{"formula": "Y₄Te₂Se", "sg": "#166", "xc": "GGA-PBEsol", "calculated energy gap [eV]": 0.00}
{"formula": "ScGaO3", "sg": "R3c", "case": "at 10 GPa", "xc": "GLLB-SC", "calculated energy gap [eV]": 6.74}
{"formula": "Ba2CuTlO5", "sg": "P4/mmm", "case": "+2% biaxial strain in the (001) plane", "xc": "GGA-PBE", "remark": "doubtful", "D(E) averaged from about 0.2 eV below to about 0.2 eV above EF [states/eV per atom]": 0.720}
{"formula": "GaNbO4", "sg": "Pmc21", "xc": "MACE-MPA-0 (machine-learned potential)", "lowest zone-center optical phonon frequency (negative if imaginary) [cm^-1]": -47.50}
{"formula": "TiCs₄GeCl₁₂", "sg": "#166", "case": "under 2 GPa pressure", "xc": "GGA-PBE", "volume [Å³ per atom]": 28.5}
{"formula": "TiZr₂GeO₈", "sg": "#8", "xc": "GLLB-SC", "calculated energy gap [eV]": 5.37}
{"formula": "Sn₂Mo", "sg": "#180", "case": "under biaxial strain of +1.6% in the (0001) plane", "xc": "GGA-PBE", "calculated energy gap [eV]": 0.15}
{"formula": "ordered CdS₀.₅Se₀.₅", "sg": "#160", "xc": "PET-OMAD-S (machine-learned potential)", "volume [Å³ per atom]": 26.4}
{"formula": "IrMoW₂O₈", "sg": "#35", "xc": "GGA-PBEsol", "enthalpy of formation [eV per atom]": -1.69}
{"formula": "BiSn", "sg": "#225", "xc": "GGA-PBEsol", "remark": "without LO-TO splitting", "highest-frequency Γ mode without LO–TO splitting [cm^-1]": 83}
{"formula": "ScBN2", "sg": "Pmma", "xc": "rVV10", "volume [Å³ per atom]": 10.4}
{"formula": "Co3Cu3Sn2", "sg": "Pmm2", "case": "-1.5% uniaxial strain along [010]", "xc": "GGA-PBEsol", "magnetic moment [μB per atom]": 0.24}